a-InGaZnO (In:Ga:Zn = 2:3:1), O atom (bonded to 1 In and 2 Ga; 2.36 Å from the defect) at an O vacancy with one H 2.6 Å away (charge -1; as H on metal; the missing O was bonded to 3 In; the metals nearest to the vacant site are In at 1.5 Å, In at 2.0 Å, In at 2.3 Å, Ga at 3.1 Å and Zn at 3.2 Å) by r²SCAN (remark: not checked against measurements; a learned potential made the glass; metals trap two of the electrons, and in HSE06 such forms are almost never as stable as charge +1; without the cell's charged background, about 0.2 eV higher per unit of positive charge; with the core hole its sign may differ) => initial-state O 1s core-level shift (CLS) from the mean O binding energy in the defect-free film -0.48 eV, change in the atom's initial-state O 1s binding energy on introducing the defect -0.04 eV